Within LAK on r2SCAN geometries, an O atom (bonded to 2 Ga and 2 Zn; 2.26 Å from the defect) at an O vacancy holding two H (charge 0; as two H on metals; the missing O was bonded to 2 Ga and 2 Zn; nearest metals Zn at 1.9 Å, Ga at 2.0 Å, Ga at 2.1 Å, Zn at 2.4 Å and Zn at 3.4 Å) in amorphous mixed oxide of indium, gallium and zinc in the atomic proportions 1:3:2 (remark: such values missed their lab check; a learned potential made the glass) is found to have a quadrupole coupling C_Q of ¹⁷O of 3.38 MHz.
Within r²SCAN, an O atom (bonded to 3 In and 1 Ga at 2.10 to 2.24 Å) in a-InGaO (In:Ga = 2:1) (defect-free, quenched sample 5) (remark: such values missed their lab check; a learned potential made the glass) is found to have a quadrupole coupling C_Q of ¹⁷O of 2.66 MHz and a field-gradient asymmetry η of 0.73.
Within HSE06 on r2SCAN geometries, an O atom (bonded to 3 In; 3.31 Å from the defect) at an O vacancy holding one H (charge -1; as H on metal; the missing O was bonded to 3 Ga; nearest metals Ga at 1.5 Å, Ga at 2.1 Å, Ga at 2.4 Å, Ga at 3.7 Å and Ga at 3.8 Å) in amorphous mixed oxide of indium, gallium and zinc in the atomic proportions 1:4:1 (remark: such values missed their lab check; a learned potential made the glass; metals trap two of the electrons, and in HSE06 such forms are almost never as stable as charge +1) is found to have a quadrupole coupling C_Q of ¹⁷O of 5.18 MHz.
An O atom (bonded to 1 In and 2 Ga; 2.71 Å from the defect) at interstitial H (charge -1; as a hydroxyl; nearest metals Ga at 2.6 Å, Ga at 2.6 Å, Ga at 2.8 Å, Ga at 2.8 Å and In at 3.0 Å) in amorphous In-Ga oxide (In:Ga = 1:5) was studied in r²SCAN (remark: such values missed their lab check; a learned potential made the glass; the structure isn't a minimum in HSE06; metals trap two of the electrons, and in HSE06 such forms are almost never as stable as charge +1; includes a lasting rearrangement of the glass), where its quadrupole coupling C_Q of ¹⁷O equals -4.59 MHz and its field-gradient asymmetry η equals 0.89.
An O atom (bonded to 2 In and 1 Ga; to 2 In and 2 Ga without the defect; 1.95 Å from the defect) at an O vacancy (charge +2; the missing O was bonded to 1 In and 2 Ga; nearest metals In at 2.0 Å, Ga at 2.3 Å, Ga at 2.5 Å, Ga at 3.5 Å and Ga at 3.7 Å) in amorphous mixed oxide of indium, gallium and zinc in the atomic proportions 2:3:1 was studied in r²SCAN (remark: such values missed their lab check; a learned potential made the glass; includes a lasting rearrangement of the glass), where its quadrupole coupling C_Q of ¹⁷O equals 6.12 MHz and its field-gradient asymmetry η equals 0.23.
An O atom (bonded to 1 In, 2 Ga and 1 Zn; 3.71 Å from the defect) at two interstitial H from a split H2 (charge 0; as one H on metal and a hydroxyl; the metals nearest to either H are Zn at 1.7 Å, Zn at 1.8 Å, Ga at 2.3 Å, Zn at 2.5 Å and In at 2.7 Å) in amorphous In-Ga-Zn oxide (In:Ga:Zn = 1:3:6) was studied in HSE06 on r2SCAN geometries (remark: such values missed their lab check; a learned potential made the glass), where its quadrupole coupling C_Q of ¹⁷O equals -2.39 MHz.
An O atom (bonded to 3 Ga; 3.80 Å from the defect) at interstitial H (charge -1; as H on metal; nearest metals Ga at 1.5 Å, Ga at 2.6 Å, Ga at 2.6 Å, Ga at 2.7 Å and Ga at 3.4 Å) in Ga2O3 in the amorphous state was studied in LAK on r2SCAN geometries (remark: such values missed their lab check; a learned potential made the glass; usually not the lowest form at this charge), where its quadrupole coupling C_Q of ¹⁷O equals 2.62 MHz.
An O atom (bonded to 4 In; 3.84 Å from the defect) at an O vacancy (charge +2; the missing O was bonded to 4 In; nearest metals In at 2.3 Å, In at 2.7 Å, In at 2.7 Å, In at 2.9 Å and In at 3.5 Å) in a-InZnO (In:Zn = 5:1) was studied in r²SCAN (remark: such values missed their lab check; a learned potential made the glass; includes a lasting rearrangement of the glass), where its quadrupole coupling C_Q of ¹⁷O equals 0.66 MHz and its field-gradient asymmetry η equals 0.40.
An O atom (bonded to 1 Ga and 2 Zn at 1.84 to 1.94 Å) (the lower in coupling of 2 such) in amorphous Ga-Zn oxide (Ga:Zn = 1:2) (defect-free, quenched sample 5) was studied in r²SCAN (remark: such values missed their lab check; a learned potential made the glass), where its quadrupole coupling C_Q of ¹⁷O equals 5.33 MHz and its field-gradient asymmetry η equals 0.15.
An O atom (bonded to 3 In and 1 Ga; 2.87 Å from the defect) at an O vacancy (charge 0; the missing O was bonded to 4 In; nearest metals In at 1.8 Å, In at 2.1 Å, In at 2.4 Å, In at 2.6 Å and In at 3.8 Å) in amorphous mixed oxide of indium, gallium and zinc in the atomic proportions 3:1:1 was studied in LAK on r2SCAN geometries (remark: such values missed their lab check; a learned potential made the glass), where its quadrupole coupling C_Q of ¹⁷O equals -2.67 MHz.
Within HSE06 on r2SCAN geometries, an O atom (bonded to 3 Ga at 1.86 to 1.90 Å) in a-GaZnO (Ga:Zn = 2:1) (defect-free, quenched sample 4) (remark: such values missed their lab check; a learned potential made the glass) is found to have a quadrupole coupling C_Q of ¹⁷O of 6.09 MHz.
An O atom (bonded to 3 In and 1 Zn; 3.76 Å from the defect) at an O vacancy holding one H (charge +1; as H on metal; the missing O was bonded to 2 In and 2 Zn; nearest metals Zn at 2.2 Å, Zn at 2.3 Å, In at 2.3 Å, In at 2.6 Å and In at 3.0 Å) in amorphous In-Zn oxide (In:Zn = 2:1) was studied in LAK on r2SCAN geometries (remark: such values missed their lab check; a learned potential made the glass), where its quadrupole coupling C_Q of ¹⁷O equals -3.34 MHz.
An O atom (bonded to 2 In and 1 Ga at 1.86 to 2.19 Å) in a-InGaO (In:Ga = 1:1) (defect-free, quenched sample 5) was studied in r²SCAN (remark: such values missed their lab check; a learned potential made the glass; the sign means little, as η is near 1), where its quadrupole coupling C_Q of ¹⁷O equals -4.07 MHz and its field-gradient asymmetry η equals 0.93.
Within HSE06 on r2SCAN geometries, an O atom (bonded to 1 In and 3 Zn; 3.23 Å from the defect) at interstitial H (charge +1; as a hydroxyl; nearest metals Zn at 2.5 Å, Zn at 2.6 Å, Zn at 2.6 Å, Zn at 2.7 Å and Zn at 2.9 Å) in a-InZnO (In:Zn = 1:2) (remark: such values missed their lab check; a learned potential made the glass) is found to have a quadrupole coupling C_Q of ¹⁷O of -2.58 MHz.
An O atom (neighbours In at 2.14 Å (which has 5 O), In at 2.15 Å (4 O), In at 2.16 Å (4 O); 1.53 Å from the defect) at an O vacancy (charge +2; the missing O was bonded to 4 In; nearest metals In at 1.7 Å, In at 2.5 Å, In at 2.7 Å, In at 2.7 Å and Zn at 3.5 Å) in a-InZnO (In:Zn = 1:1) was studied in r²SCAN (remark: such values missed their lab check; a learned potential made the glass; the structure isn't a minimum in HSE06), where its quadrupole coupling C_Q of ¹⁷O equals 5.06 MHz and its field-gradient asymmetry η equals 0.32.
Within r²SCAN, an O atom (bonded to 2 Ga and 1 Zn; 2.32 Å from the defect) at an O vacancy with one H 3.5 Å away (charge -1; as H on metal; the missing O was bonded to 3 In and 1 Ga; the metals nearest to the vacant site are In at 1.6 Å, In at 1.8 Å, In at 2.2 Å, Zn at 3.5 Å and Ga at 3.6 Å) in amorphous InGaZnO4 (remark: such values missed their lab check; a learned potential made the glass; metals trap two of the electrons, and in HSE06 such forms are almost never as stable as charge +1) is found to have a quadrupole coupling C_Q of ¹⁷O of 5.63 MHz and a field-gradient asymmetry η of 0.27.
An O atom (bonded to 3 In; 3.05 Å from the defect) at interstitial H (charge +1; as a hydroxyl; nearest metals In at 2.8 Å, In at 2.9 Å, In at 2.9 Å, In at 3.0 Å and In at 3.0 Å) in amorphous In-Ga-Zn oxide (In:Ga:Zn = 10:1:1) was studied in HSE06 on r2SCAN geometries (remark: such values missed their lab check; a learned potential made the glass; includes a lasting rearrangement of the glass), where its quadrupole coupling C_Q of ¹⁷O equals 5.36 MHz.
An O atom (bonded to 3 In; 3.10 Å from the defect) at an O vacancy (charge 0; the missing O was bonded to 3 Ga; nearest metals Ga at 1.4 Å, Ga at 1.6 Å, Ga at 2.3 Å, In at 3.2 Å and In at 3.7 Å) in amorphous In-Ga oxide (In:Ga = 1:2) was studied in LAK on r2SCAN geometries (remark: such values missed their lab check; a learned potential made the glass; includes a lasting rearrangement of the glass), where its quadrupole coupling C_Q of ¹⁷O equals 5.16 MHz.
An O atom (bonded to 2 In and 1 Zn; 3.87 Å from the defect) at an O vacancy with one H 3.2 Å away (charge -1; as H on metal; the missing O was bonded to 1 In, 1 Ga and 1 Zn; the metals nearest to the vacant site are In at 1.7 Å, In at 2.0 Å, In at 2.3 Å, Zn at 2.3 Å and Zn at 3.7 Å) in amorphous mixed oxide of indium, gallium and zinc in the atomic proportions 5:1:6 was studied in r²SCAN (remark: such values missed their lab check; a learned potential made the glass; the structure isn't a minimum in HSE06; metals trap two of the electrons, and in HSE06 such forms are almost never as stable as charge +1), where its quadrupole coupling C_Q of ¹⁷O equals 5.34 MHz and its field-gradient asymmetry η equals 0.19.
Within r²SCAN, an O atom (bonded to 3 In and 1 Zn; 2.83 Å from the defect) at an O vacancy (charge 0; the missing O was bonded to 2 In, 1 Ga and 1 Zn; nearest metals Zn at 1.7 Å, Ga at 1.7 Å, In at 2.4 Å, In at 2.4 Å and Ga at 3.3 Å) in amorphous mixed oxide of indium, gallium and zinc in the atomic proportions 4:1:1 (remark: such values missed their lab check; a learned potential made the glass) is found to have a quadrupole coupling C_Q of ¹⁷O of 4.14 MHz and a field-gradient asymmetry η of 0.24.
Within HSE06 on r2SCAN geometries, an O atom (bonded to 2 In and 2 Zn; to 2 In and 1 Zn without the defect; 3.36 Å from the defect) at interstitial H (charge -1; as a hydroxyl; nearest metals In at 2.7 Å, Zn at 2.7 Å, Zn at 2.7 Å, Ga at 2.9 Å and Zn at 3.0 Å) in amorphous mixed oxide of indium, gallium and zinc in the atomic proportions 2:1:2 (remark: such values missed their lab check; a learned potential made the glass; metals trap two of the electrons, and in HSE06 such forms are almost never as stable as charge +1; includes a lasting rearrangement of the glass) is found to have a quadrupole coupling C_Q of ¹⁷O of 3.10 MHz.
Within r²SCAN, an O atom (bonded to 4 Zn at 1.96 to 2.09 Å) in a-GaZnO (Ga:Zn = 1:5) (defect-free, quenched sample 7) (remark: such values missed their lab check; a learned potential made the glass) is found to have a quadrupole coupling C_Q of ¹⁷O of -1.61 MHz and a field-gradient asymmetry η of 0.86.
Within HSE06 on r2SCAN geometries, an O atom (bonded to 2 Ga and 1 Zn; 3.08 Å from the defect) at interstitial H (charge -1; as a hydroxyl; nearest metals Ga at 2.3 Å, Ga at 2.4 Å, Ga at 2.6 Å, Ga at 2.7 Å and Zn at 3.1 Å) in a-GaZnO (Ga:Zn = 5:1) (remark: such values missed their lab check; a learned potential made the glass; metals trap two of the electrons) is found to have a quadrupole coupling C_Q of ¹⁷O of 5.35 MHz.
Within HSE06 on r2SCAN geometries, an O atom (bonded to 3 Ga; 3.54 Å from the defect) at an O vacancy (charge +2; the missing O was bonded to 2 Ga and 1 Zn; nearest metals Zn at 2.1 Å, Ga at 2.1 Å, Ga at 2.5 Å, Ga at 3.1 Å and Ga at 3.7 Å) in amorphous Ga-Zn oxide (Ga:Zn = 1:1) (remark: such values missed their lab check; a learned potential made the glass; includes a lasting rearrangement of the glass) is found to have a quadrupole coupling C_Q of ¹⁷O of 4.44 MHz.